First-principles data

Task: estimate the r2SCAN + Landauer transport result for Zn on the Ni site at the Σ3 (112)[1-10] symmetric tilt grain boundary of CsCl-type NiAl (solute coverage 1.24 atoms/nm²) (remark: this method missed its lab check on pure metals' clean boundaries; may not be converged).
Answer: excess specific resistance relative to the clean boundary 0.019 fΩ m², area-specific resistance 0.310 fΩ m², electron reflection coefficient R (mean) 24.5 % and Landauer conductance per unit cross-sectional area 0.7910 ×10¹⁵ S/m²

Task: estimate the DD-PBE0 on HSE06 geometries result for the C(O)–P(Si) complex in α-quartz SiO2 [No. 154] (charge state 0, total spin 1/2, approximate point group C1).
Answer: total net spin on carbon atoms 0.80 electrons, total net spin on oxygen atoms 0.12 electrons, total net spin on phosphorus atoms 0.06 electrons and total net spin on silicon atoms 0.02 electrons

Task: estimate the PBEsol + Landauer transport result for the CoSi2/O/CoSi2 stack (fluorite (111) leads, both Si-terminated, 8.2 O atoms/nm²) (bottom-up layer sequence, 0° between close-packed rows, leads aligned with one another) (remark: the same calculation in r2SCAN missed its lab check on sharp joins of pure metals; an idealized interface; a lower structure may exist).
Answer: area-specific resistance 4.38 fΩ m², electron reflection coefficient R (mean) 78.5 % and Landauer conductance per unit cross-sectional area 0.1795 ×10¹⁵ S/m²

Q: What does HSE06 ΔSCF on r2SCAN geometries give for an O atom (neighbours Ga at 1.84 Å (which has 4 O), Zn at 1.94 Å (4 O), In at 2.08 Å (5 O); 3.29 Å from the defect) at an O vacancy (charge 0; the missing O was bonded to 1 In, 1 Ga and 1 Zn; nearest metals Zn at 1.6 Å, Ga at 1.8 Å, In at 2.5 Å, Zn at 2.6 Å and In at 3.1 Å) in a-InGaZnO4 (low density, 5.24 g/cc) (remark: not checked against measurements; a learned potential made the glass)?
A: The ΔEB(O 1s) with respect to the pristine-film O average is -0.13 eV.

Q: What does transition-state theory with Eckart tunneling on PBE0-D3(BJ)//ωB97X-D3(BJ) give for the gas-phase conversion of TiF4 to Ti(SiH3)F3 via silylation by Si2H6 with release of SiH3F (remark: not checked against measurements)?
A: The common logarithm of the high-pressure limiting rate coefficient in cm³ molecule⁻¹ s⁻¹ at 100 °C is -35.3, the common logarithm of the high-pressure limiting rate coefficient in cm³ molecule⁻¹ s⁻¹ at 200 °C is -30.8, the common logarithm of the high-pressure limiting rate coefficient in cm³ molecule⁻¹ s⁻¹ at 300 °C is -27.7 and the common logarithm of the high-pressure limiting rate coefficient in cm³ molecule⁻¹ s⁻¹ at 400 °C is -25.6.

Task: estimate the rev-vdW-DF2//r2SCAN+rVV10 result for the ligand transfer F* + AlCl(CH3)2 → CH3* + AlFCl(CH3), which hands CH3 to a top Al atom (originally bonded to 3 O and 3 F) on fluorinated α-phase Al2O3(0001) with 15.3 F per square nanometre (simulation cell with a 1.37 nm² cross-section parallel to the surface) (remark: r2SCAN+rVV10 missed its lab check on barriers; a surface atom is also pulled from its site; the product has a lower form).
Answer: highest overall barrier between any state and a later state, with the desorption step counted 2.27 eV

Q: What does optB88-vdW//rev-vdW-DF2 give for the reaction CH3CH2CH2CH3* → CH3CH2CH2CH2* + H* on Si-terminated hexagonal MoSi2(10-11) (remark: not checked against measurements)?
A: The ΔE of reaction with adsorbates at infinite separation is -0.23 eV.

Task: estimate the optB88-vdW//rev-vdW-DF2 result for the reaction TaNF* → TaN* + F* on N-terminated ε-TaN(10-11) (remark: the same calculation in rev-vdW-DF2 missed its lab check).
Answer: forward barrier Ea,fwd, referenced to the adsorbed reactant 0.87 eV

Task: estimate the LAK on r2SCAN geometries result for an In atom (bonded to 4 O and 1 H; to 6 O without the defect; 1.82 Å from the defect) at an O vacancy holding one H (charge -1; as H on metal; the missing O was bonded to 3 In and 1 Zn; nearest metals Ga at 1.6 Å, In at 1.7 Å, In at 2.4 Å, Zn at 3.0 Å and In at 3.6 Å) in amorphous indium gallium zinc oxide with an atomic ratio of In:Ga:Zn = 2:1:1 (remark: such values missed their lab check, which had only other elements; a learned potential made the glass; metals trap two of the electrons, and in HSE06 such forms are almost never as stable as charge +1).
Answer: ¹¹⁵In C_Q -136 MHz

Task: estimate the r2SCAN + dilute-defect thermodynamics result for the V(Pd) defect in Pd2Si [No. 189] (site symmetry m2m, multiplicity 3, lowest of such forms found) (remark: this method missed its lab check on diffusion in compounds; the crystal distorts easily, so it may depend on the cell).
Answer: Arrhenius formation energy at 300 °C at exact stoichiometry 0.90 eV, apparent activation energy of defect formation at 300 °C for a 0.2 at.% Pd excess 1.42 eV and apparent activation energy of defect formation at 300 °C for a 0.2 at.% Si excess 0.59 eV

Task: estimate the r2SCAN+rVV10 result for an M-phase (P21/c) ZrO2 (110) film with 10 layers of metal ions and vacuum on both sides (clean surface) (remark: not checked against measurements).
Answer: layer-averaged bond length for cation layer 1 (layer 1 outermost, both faces averaged) 2.079 Å, layer-averaged bond length for cation layer 2 (layer 1 outermost, both faces averaged) 2.137 Å, layer-averaged bond length for cation layer 3 (layer 1 outermost, both faces averaged) 2.134 Å, layer-averaged bond length for cation layer 4 (layer 1 outermost, both faces averaged) 2.140 Å and layer-averaged bond length for cation layer 5 (layer 1 outermost, both faces averaged) 2.141 Å

Task: estimate the RPBE//rev-vdW-DF2 result for the elementary step C2H4* → 2CH2* on the Ru(0001) surface (remark: not checked against measurements).
Answer: ΔE of reaction with adsorbates at infinite separation -0.01 eV

Task: estimate the ωB97M-V/C-PCM//B3LYP-D4 result for the aqueous cleavage of the Ga-As bond of Ga(OH)2(H2O)-AsH2 (a cluster model of GaAs) by water (4 further explicit waters, in pure water, hydrolysis) (remark: this method missed its lab check; the metal has fewer neighbors than in many solids, so may react far more easily than its film; the metal may hold too few waters; ωB97M-V's barriers on metals are below measured ones).
Answer: free energy of activation ΔG_act (25 °C, max. rise from reactants or any prior minimum) 95.8 kJ mol⁻¹ and log10(k_Eyring/s⁻¹) per bond at 25 °C in pure water -4.0

Task: estimate the HSE result for a Si dangling bond (backed by three Si, a model of the Pb1 centre) near the interface of SiO2 on Si(001) under 1.5% biaxial compression (d_int = 1.0 Å (in Si, from interface #1)) (remark: one site in one model).
Answer: total spin moment in charge state -1 0.00 μB, distance from the Si atom to its nearest bonded neighbour, Si, charge state -1 2.323 Å and partial charge of the silicon atom from intrinsic atomic orbitals, charge state -1 -0.39 e

Q: What does GGA-PBEsol give for asymmetric Σ23 high-angle grain boundary of bcc Mo, (5 -14 3)/(-5 -13 6), 40.5°, hosting an O interstitial (site ranked 3 of 86 by stability with a machine-learned interatomic potential (1 = most stable), 0.66 solute atoms/nm²) (remark: not checked against measurements)?
A: The energy change on moving the solute from its most stable site in bulk Mo to this site (negative if bound) is -2.45 eV.

Q: What does PBE0-D4//rev-vdW-DF2 give for solid Rh(acac)3 (molecular crystal, space group P21/c, 4 formula units per primitive cell, hypothetical packing copied from the Cr analogue) (remark: the same calculation in rev-vdW-DF2 missed its lab check on differences between like compounds)?
A: The ΔE_sub (static, no vibrations) is 136.1 kJ mol⁻¹, the latent heat of sublimation at 298 K is 129.3 kJ mol⁻¹ and the ΔE_disp (D4 part of the static sublimation energy) is 142.5 kJ mol⁻¹.

Task: estimate the r²SCAN result for a Ga atom (neighbours O at 1.84, 1.86 and 1.89 Å; H at 1.52 Å; nearest metal In at 3.05 Å; 1.52 Å from the defect) at an O vacancy holding one H (charge -1; as H on metal; the missing O was bonded to 2 In and 2 Ga; nearest metals In at 1.5 Å, Zn at 1.7 Å, In at 2.3 Å, Ga at 2.8 Å and Ga at 3.7 Å) in amorphous indium gallium zinc oxide with an atomic ratio of In:Ga:Zn = 4:2:3 (remark: not checked against measurements; a learned potential made the glass; metals trap two of the electrons, and in HSE06 such forms are almost never as stable as charge +1; without the cell's charged background, about 0.2 eV higher per unit of positive charge; with the core hole its sign may differ).
Answer: initial-state gallium 1s core-electron binding energy minus its mean value in the film without defects 0.07 eV and initial-state ΔBE(Ga 1s) vs. the same atom without the defect -0.20 eV

Task: estimate the PBEsol ΔSCF on r2SCAN+rVV10 geometries result for bare Si(111), with adatoms and rest atoms (2×2) (remark: the real surface's full reconstruction is left out).
Answer: EB(Si 2p3/2) (interior site ~4 Å deep, E_vac = 0, calibrated to one experimental line) 104.23 eV

Task: estimate the harmonic transition-state theory on optB88-vdW//rev-vdW-DF2 result for SiH3SiH2* → SiH3* + SiH2* on Si-terminated TaSi2(10-12) (remark: the same calculation in rev-vdW-DF2 missed its lab check on barriers; only an estimate, as no saddle converged).
Answer: log10 of the forward rate constant in s⁻¹ at 200 °C 11.1, log10 of the forward rate constant in s⁻¹ at 300 °C 11.4, log10 of the forward rate constant in s⁻¹ at 400 °C 11.5 and log10 of the backward rate constant in site⁻¹ s⁻¹ at 300 °C and unit coverages 7.5

Task: estimate the r2SCAN+rVV10 with HSE06 band edges result for the Na(As) defect in alpha-As2Se3 (Wyckoff position 4e, coordinated by 3 Se at 2.42 Å on average) (remark: a charge may not be stable).
Answer: (+/2+) charge transition level above the VBM 0.45 eV, (+/2+) charge transition level below the CBM 1.55 eV, (0/+) charge transition level above the VBM 0.45 eV and (0/+) charge transition level below the CBM 1.55 eV

Q: What does rev-vdW-DF2 give for CH3N(CH3)CH2CN(CH2)CH3 adsorbed on Al/Co-terminated CoAl(110)?
A: The net atoms-in-molecules (AIM) charge of the adsorbate is -0.40 e, the ΔΦ upon adsorption (1 adsorbate per 0.91 nm²) is -1.85 eV and the wavenumber of the stiffest harmonic adsorbate mode is 3052 cm-1.

Q: What does r2SCAN on PBEsol geometries give for site-exchange disorder in Al3Hf [No. 139] (D0_22 phase, LRO parameter η = 0.75, 1 = fully ordered, 0 = fully disordered)?
A: The approximate Hf share of the projected DOS at the Fermi level is 76 % and the approximate Al share of the projected DOS at the Fermi level is 24 %.

Q: What does DD-RSH-CAM give for the Ti(Si) defect in alpha-Si3N4 (6c Wyckoff site, 4 N neighbors, mean distance 1.74 Å) (remark: less sure for a partly filled d or f shell; the carriers may be the host's own; a charge may not be stable; this method missed its lab check)?
A: The (2-/-) charge transition level above the VBM is 6.28 eV and the (2-/-) charge transition level below the CBM is 0.97 eV.

Q: What does r2SCAN+rVV10 on rescaled rev-vdW-DF2 geometries give for inward diffusion of P at the Ir(111) surface (1.7 P atoms/nm², from its most stable site on the surface to that 2.15 to 4.3 Å deep) (remark: not checked against measurements; the saddle leads to a state with a displaced host atom)?
A: The Ea (overall, without ZPE) is 5.57 eV.